First-principles data

- TiSnS4 (space group #164), neutral sulfur-site vacancy (VS) (site 1 of 4), 36-atom cell: r²SCAN total magnetic moment per cell 2 μB, highest spin moment of any atom 0.504 μB
- KPbP (space group #186), carbon incorporated on the phosphorus sublattice (CP), 25% C: LDA (remark: doubtful) total magnetic moment per cell 0.225 μB, highest spin moment of any atom 0.052 μB
- SrTa4O11 (space group #182), zirconium incorporated on the tantalum sublattice (ZrTa) (site 2 of 2), 1 in 8: r²SCAN total magnetic moment per cell 1 μB, highest spin moment of any atom 0.412 μB
- gahnite (zinc aluminate), selenium incorporated on the aluminum sublattice (SeAl), 1 in 16: MN15-L total magnetic moment per cell 1 μB, highest spin moment of any atom 0.509 μB
- manganese(II) carbonate (MnCO3) (space group #13), neutral carbon-site vacancy (VC), 40-atom cell: PBEsol+U (remark: not the ground state) total magnetic moment per cell 36 μB, highest spin moment of any atom 4.663 μB
- strontium stannate (SrSnO3) (space group #63), bismuth incorporated on the tin sublattice (BiSn), 1 in 6: PBEsol (remark: doubtful: the moment doesn't fit the electron count, so bands are partly filled on this k-mesh) total magnetic moment per cell 0.778 μB, highest spin moment of any atom 0.108 μB
- In6GaP3As4 (space group #160), silicon incorporated on the arsenic sublattice (SiAs) (site 4 of 4), 1 in 16: r²SCAN (remark: doubtful: the moment doesn't fit the electron count, so bands are partly filled on this k-mesh) total magnetic moment per cell 0.556 μB, highest spin moment of any atom 0.113 μB
- wurtzite gallium(III) arsenide, palladium incorporated on the gallium sublattice (PdGa), 1 in 18: BEEF-vdW (remark: doubtful) total magnetic moment per cell 0.349 μB, highest spin moment of any atom 0.094 μB
- high-pressure clinoenstatite (magnesium metasilicate) (space group #15), hydrogen incorporated on the oxygen sublattice (HO) (4-fold site), 1 in 24: PBEsol total magnetic moment per cell 1 μB, highest spin moment of any atom 0.133 μB
- silver indium diselenide (AgInSe2) (space group #166), nickel incorporated on the silver sublattice (NiAg), 1 in 7: r²SCAN (remark: doubtful: the moment doesn't fit the electron count, so bands are partly filled on this k-mesh) total magnetic moment per cell 2.011 μB, highest spin moment of any atom 1.402 μB
- ScGe2TaO8 (space group #82), neutral tantalum antisite on the germanium site (TaGe) (site 1 of 2), 24-atom cell: r²SCAN total magnetic moment per cell 1 μB, highest spin moment of any atom 0.434 μB
- MgCrF6 (space group #149), neutral chromium interstitial (Cr_i), 24-atom cell: r2SCAN+rVV10 total magnetic moment per cell 12 μB, highest spin moment of any atom 2.571 μB
- Cd3ZnS3Te (space group #1), antimony incorporated on the cadmium sublattice (SbCd) (site 2 of 6), 1 in 12: LDA (remark: doubtful) total magnetic moment per cell 0.500 μB, highest spin moment of any atom 0.238 μB
- Mg2TeO5 (space group #15), neutral tellurium-site vacancy (VTe), 48-atom cell: PBEsol+SOC total magnetic moment per cell 5.999 μB, highest spin moment of any atom 0.977 μB, maximum on-site orbital magnetic moment (absolute value) 0.009 μB
- SrS2O6, Cl substituting for S in a sheet, 7.14% Cl: PBEsol total magnetic moment per cell 1 μB, highest spin moment of any atom 0.132 μB
- h-lithium manganese borate, neutral fluorine in an interstitial position (F_i), 36-atom cell: r²SCAN (remark: not the ground state; doubtful: the cell isn't fully relaxed) total magnetic moment per cell 29 μB, highest spin moment of any atom 4.294 μB
- triclinic bismuth niobate, iridium incorporated on the niobium sublattice (IrNb) (site 1 of 2), 1 in 4: PBEsol+SOC (remark: doubtful: the moment doesn't fit the electron count, so bands are partly filled on this k-mesh) total magnetic moment per cell 1.494 μB, highest spin moment of any atom 0.677 μB, maximum on-site orbital magnetic moment (absolute value) 0.089 μB
- GaAl7P8 (space group P-42m), neutral P vacancy (next to 3 Al and 1 Ga), 64-atom cell: TASK total magnetic moment per cell 1.004 μB, highest spin moment of any atom 0.288 μB
- cuprous chromite (CuCrO2) (space group #63), neutral copper-site vacancy (VCu), 32-atom cell: vdW-DF2 (remark: doubtful) total magnetic moment per cell 0.001 μB, highest spin moment of any atom 2.630 μB
- Hf2Sn2S5Se3 (space group #6), neutral selenium-site vacancy (VSe) (site 3 of 3), 24-atom cell: rVV10 (remark: doubtful: the moment doesn't fit the electron count, so bands are partly filled on this k-mesh) total magnetic moment per cell 1.288 μB, highest spin moment of any atom 0.137 μB
- CsKSiH6 (space group #216), neutral hydrogen interstitial (H_i), 72-atom cell: r2SCAN+D3(BJ)-ATM total magnetic moment per cell 1 μB, highest spin moment of any atom 0.046 μB
- Y6NiSb2 (space group P-62m), Ta substituting for Y (11-fold site), 1 in 18: HSE06 (remark: doubtful) total magnetic moment per cell 8.448 μB
- Pd5SnSe2, Mn substituting for Pd (10-fold site) in a sheet, 1 in 20: PBEsol (remark: doubtful: the moment doesn't fit the electron count, so bands are partly filled on this k-mesh) total magnetic moment per cell 2.825 μB, highest spin moment of any atom 3.193 μB
- YTl2InBr6 (space group R3), Pb substituting for In, 1 in 4: PBEsol total magnetic moment per cell 1 μB, highest spin moment of any atom 0.311 μB
- CsLiMnTe2 (space group #119), copper incorporated on the manganese sublattice (CuMn), 1 in 5: PBEsol (remark: not the ground state) total magnetic moment per cell 19 μB, highest spin moment of any atom 4.188 μB
- In3GaN4 (space group #115), neutral indium-site vacancy (VIn) (site 1 of 2), 32-atom cell: r²SCAN total magnetic moment per cell 3 μB, highest spin moment of any atom 0.723 μB
- Mg2CuTeO6 (space group #1), neutral magnesium-site vacancy (VMg) (6-fold site), 30-atom cell: PBEsol (remark: doubtful) total magnetic moment per cell 1 μB
- promethium sesquioxide (Pm2O3) (space group #164), neutral promethium interstitial (Pm_i), 30-atom cell: PBEsol (remark: doubtful; 4f moments left out) total magnetic moment per cell 0.627 μB, highest spin moment of any atom 0.181 μB
- NiCu3 (space group #139), cobalt incorporated on the nickel sublattice (CoNi), 1 in 8: PBEsol (remark: doubtful) total magnetic moment per cell 1.163 μB
- potassium astatide (KAt) (space group #225), neutral hydrogen in an interstitial position (H_i), 32-atom cell: r²SCAN total magnetic moment per cell 1 μB
- AgCu2PS4 (space group #31), molybdenum incorporated on the phosphorus sublattice (MoP), 1 in 4: PBEsol total magnetic moment per cell 1 μB, highest spin moment of any atom 0.546 μB
- laitakarite (Bi4Se3) (space group #166), chromium incorporated on the bismuth sublattice (CrBi) (6-fold site), 1 in 16: PBEsol+SOC (remark: doubtful: the moment doesn't fit the electron count, so bands are partly filled on this k-mesh) total magnetic moment per cell 3.396 μB, highest spin moment of any atom 3.204 μB, maximum on-site orbital magnetic moment (absolute value) 0.004 μB